reaction CH2CHCH2* → CH2CHCH* + H* on Ni-terminated δ-Ni2Si(100) (axes b < a < c) precovered with 5.7 SiCl per nm², supercell area of 1.05 nm² / optB88-vdW//rev-vdW-DF2 (remark: the same calculation in rev-vdW-DF2 missed its lab check on clean surfaces' barriers; the layer rearranges into a higher form than its reference, and a lower one may exist) / forward activation barrier from the adsorbed reactant 1.46 eV / reverse E_a relative to isolated adsorbed products 0.96 eV / change in apparent activation energy relative to the clean surface, both measured from the gas phase 0.84 eV
the reaction cyclo[C(CHCH2)CHCHCHCH]* → cyclo[C(CCH2)CHCHCHCH]* + H* on Ru/Si-terminated CsCl-type RuSi(110) precovered with 14.4 Si per nm², 0.97 nm² cell / r²SCAN+rVV10//rev-vdW-DF2 (remark: the same calculation in rev-vdW-DF2 missed its lab check on clean surfaces' barriers; the surface itself rearranges; the layer rearranges into a higher form than its reference, and a lower one may exist; the barrier may be too high, as the path starts above the reactants' lowest state) / forward activation barrier from the adsorbed reactant 1.64 eV
reaction Al(Me-amd)* → Al* + Me-amd* on Al-terminated Ni2Al3(10-11), Me-amd: N,N'-dimethylacetamidinate / rev-vdW-DF2 (remark: this method missed its lab check) / forward activation barrier from the adsorbed reactant 0.66 eV
Al(CH3)2Cl* → Al(CH3)Cl* + CH3* on Al-terminated Al3Ta(110) with 8.6 CH3 nm⁻² preadsorbed, supercell area of 1.4 nm² / RPBE//rev-vdW-DF2 (remark: the layer has a lower arrangement that the search missed; the layer rearranges into a higher form than its reference, and a lower one may exist; the reactant is unbound in this method, so this means little) / forward activation barrier from the adsorbed reactant 4.44 eV
the reaction CH2CCHCCH2* → CH2CCHCCH* + H* on Ni/Si-terminated NiSi(010) (axes b < a < c) / optB88-vdW//rev-vdW-DF2 (remark: the same calculation in rev-vdW-DF2 missed its lab check; the barrier may be too low, as DFT didn't follow the whole path) / forward activation barrier from the adsorbed reactant 1.31 eV
the reaction CH3CH(CH3)OH* → CH3C(CH3)OH* + H* on Mo(110) precovered with 2.9 (CH3)3CN per nm², 1.75 nm² cell / RPBE//rev-vdW-DF2 (remark: the reactant is unbound in this method, so this means little) / forward activation barrier from the adsorbed reactant 1.80 eV
reaction Rh(CH2CHCHCH)(Cp)* → Rh(Cp)* + CH2CHCHCH* on Rh(100) / RPBE//rev-vdW-DF2 (remark: an adsorbate's ring lies on the surface, and has nearly left its metal; the barrier may be too low, as DFT didn't follow the whole path) / forward activation barrier from the adsorbed reactant 0.64 eV
SiH2I2(a) → SiHI2(a) + H(a) on Si-terminated NiSi2(111) predosed to a coverage of 15.6 Ni atoms/nm², supercell area of 1.15 nm² / RPBE//rev-vdW-DF2 (remark: an adsorbed state may be short-lived; it may split as it lands) / forward activation barrier from the adsorbed reactant 0.08 eV
the reaction AlH2Cl* → AlH2* + Cl* on Al-terminated NiAl(100) / rev-vdW-DF2 (remark: this method missed its lab check; an earlier saddle may be higher) / forward activation barrier from the adsorbed reactant 0.18 eV / transition-state energy referenced to the vapour-phase reactant -2.48 eV
the reaction SiCl4* → SiCl3* + Cl* on Si-terminated NbSi2(10-12) precovered with 3.9 CH3O per nm², 1.53 nm² cell / RPBE//rev-vdW-DF2 (remark: the reactant is unbound in this method, so this means little) / forward activation barrier from the adsorbed reactant 1.16 eV
the reaction CH3CH(CH2)NCCH3* → CH3C(CH2)NCCH3* + H* on Co/Si-terminated CoSi2(110) / RPBE//rev-vdW-DF2 / forward activation barrier from the adsorbed reactant 1.15 eV
reaction Ir(C2H4)2(Cp)* → Ir(cyclo[CCHCHCHCH])(C2H4)2* + H* on Ir(211) / optB88-vdW//rev-vdW-DF2 (remark: the same calculation in rev-vdW-DF2 missed its lab check; an adsorbate's ring lies on the surface, and has nearly left its metal; the barrier may be far too high, as the path may not begin at the reactant's lowest pose; it probably has a faster way to split) / forward activation barrier from the adsorbed reactant 1.23 eV
surface reaction MoNBr3(ads) → MoNBr2(ads) + Br(ads) on the Mo/N-terminated (001) plane of β-Mo2N / rev-vdW-DF2 (remark: this method missed its lab check) / forward activation barrier from the adsorbed reactant 0.04 eV
reaction Zr(cyclo[C(CH3)CHCCHCH])(CH3O)(MeCp)(CH3)* → Zr(CH3O)(MeCp)(CH3)* + cyclo[C(CH3)CHCCHCH]* on Al-terminated D023-ZrAl3(110) / optB88-vdW//rev-vdW-DF2 (remark: the same calculation in rev-vdW-DF2 missed its lab check) / forward activation barrier from the adsorbed reactant 0.56 eV
the reaction TiI4* → TiI3* + I* on Al-terminated Al3Ti(110) precovered with 17.1 H per nm², 1.4 nm² cell / RPBE//rev-vdW-DF2 (remark: the surface itself rearranges; the layer rearranges into a higher form than its reference, and a lower one may exist; an adsorbed state may be short-lived; it may split as it lands; the search may have missed a lower arrangement of the layer; the reactant is unbound in this method, so this means little; the top lies below the separated reactants or products) / forward activation barrier from the adsorbed reactant -0.31 eV
breakdown of surface-bound SiBr2N(CH3)2 to adsorbed N(CH3)2 and SiBr2 fragments on (010)-oriented ScSi (Sc/Si surface termination, unit cell edges c < a < b) / RPBE//rev-vdW-DF2 (remark: only an estimate, as no saddle converged; further bonds break past the saddle) / forward activation barrier from the adsorbed reactant 0.56 eV